DFT results

formula, space group, system, functional, PMOS drive current [μA/μm]
In4S3, Pnnm, "carriers: holes, level: amset-hse06, length: 16, thickness: 5, oxide: 1, gates: 2, supply: 0.7, off: -8", "DEVSIM, from AMSET on HSE06's bands", 742
InS, Pnnm, "carriers: holes, level: amset-hse06, length: 16, thickness: 5, oxide: 1, gates: 2, supply: 0.7, off: -8", "DEVSIM, from AMSET on HSE06's bands", 782